First-principles data

## low-density amorphous InGaZnO₄ (5.53 g/cm³), O atom (bonded to 2 Ga and 2 Zn at 1.82 to 2.09 Å), pristine, quenched model 3
r²SCAN with semicore states results
remark: such values missed their lab check; a learned potential made the glass; the sign means little, as η is near 1
quadrupole coupling C_Q of ¹⁷O: -2.71 MHz